Calculated properties

formula  space group  system  functional  lattice constant a [Å]  lattice constant b [Å]  lattice constant c [Å]  mean distance from the doped site to its 4 nearest neighbours [Å]  change in volume per atom [%]
ordered Sc₀.₂₅Ga₀.₂₅Al₀.₅N  Pm, #6  Mg at the Sc position, biaxial ε_∥ = +3% in (010) ∥ {11-20}_hex of the parent lattice, 1 of every 4  PBEsol  5.293  3.127  5.767  2.077  -1.011